Simulation summary

| formula | symmetry | case | functional | remark | result |
|---|---|---|---|---|---|
| orthorhombic MgZnSiO₄ | I2₁2₁2₁, No. 24 | +1.5% strain applied along the [010] axis | MACE-MPA-0 (machine-learned potential) | - | strain energy per atom 0.494 meV per atom; axial stress under uniaxial loading (tensile positive) 0.921 GPa |
| monoclinic HfZr₂N₃ | P2₁/m, No. 11 | +1.5% [100] uniaxial strain, lateral dimensions fixed | PET-OMat-S (machine-learned potential) | - | strain energy per atom 3.161 meV per atom; axial stress under uniaxial loading (tensile positive) 5.564 GPa |
| trigonal Mg₃S₂Se | P3̄m1, No. 164 | +1% (112̄0) biaxial strain | DFT-LDA | - | strain energy per atom 1.777 meV per atom; ⟨σ∥⟩ (tension positive) 1.622 GPa |
| monoclinic ScBN₂ | C2/m, No. 12 | -1.2% (001) biaxial strain | SevenNet-l3i5 (machine-learned potential) | - | strain energy per atom 4.022 meV per atom; ⟨σ∥⟩ (tension positive) -5.603 GPa |
| orthorhombic HfPtSi | Pnma, No. 62 | +1.2% (001) biaxial strain | PET-MAD-S 1.6 (machine-learned potential) | - | strain energy per atom 4.204 meV per atom; ⟨σ∥⟩ (tension positive) 3.446 GPa |
| HfGeSi4N8 | Pm | +2.4% biaxial strain in the (001) plane | GFN1-xTB (tight binding) | - | strain energy per atom 9.731 meV per atom; ⟨σ∥⟩ (tension positive) 5.060 GPa |
| wurtzite SiC | - | +2.4% [11̄00] uniaxial strain, lateral dimensions fixed | PET-MAD-S 1.6 (machine-learned potential) | - | strain energy per atom 8.393 meV per atom; axial stress under uniaxial loading (tensile positive) 10.66 GPa |
| 2D layered Cs₃Sb₂I₉ | - | +2.4% (0001) biaxial strain | DFT (PBE) | - | strain energy per atom 2.214 meV per atom; ⟨σ∥⟩ (tension positive) 0.288 GPa |
| monoclinic Ti₃Se₂O₄ | C2, No. 5 | +1.5% (001) biaxial strain | PET-OMat-S (machine-learned potential) | - | strain energy per atom 1.305 meV per atom; ⟨σ∥⟩ (tension positive) 0.560 GPa |
| rhombohedral CoPd | R3̄m, No. 166 | +2% [0001] uniaxial strain, lateral dimensions fixed | PET-OMat-S (machine-learned potential) | - | strain energy per atom 4.921 meV per atom; axial stress under uniaxial loading (tensile positive) 5.772 GPa |
| rhombohedral ordered InGa₀.₅Al₀.₅O₃ | R3, No. 146 | +1.5% (101̄0) biaxial strain | DFT (PBEsol) | - | strain energy per atom 4.502 meV per atom; ⟨σ∥⟩ (tension positive) 4.382 GPa |
| tetragonal Ba₂TiSnO₆ | P4/mmm, No. 123 | +1.5% (110) biaxial strain | PET-OMAD-S (machine-learned potential) | - | strain energy per atom 5.572 meV per atom; ⟨σ∥⟩ (tension positive) 4.355 GPa |
| tetragonal Pb₄SnSe₅ | I4/mmm, No. 139 | +3% (001) biaxial strain | DFT (PBEsol) | - | strain energy per atom 20.29 meV per atom; ⟨σ∥⟩ (tension positive) 3.590 GPa |
| CsAu3Se2 | P-3m1 | -2.25% biaxial strain in the (10-10) plane | MACE-MPA-0+D3(BJ) (machine-learned potential) | - | strain energy per atom 2.249 meV per atom; ⟨σ∥⟩ (tension positive) -0.508 GPa |
| orthorhombic Hf₄CN₂ | Cmme, No. 67 | +1.6% (001) biaxial strain | DFT (PBEsol) | doubtful | strain energy per atom 8.058 meV per atom |
| monoclinic SnGe₇Si₄ | Cm, No. 8 | -2.25% (010) biaxial strain | PET-OMat-S (machine-learned potential) | - | strain energy per atom 11.19 meV per atom; ⟨σ∥⟩ (tension positive) -3.424 GPa |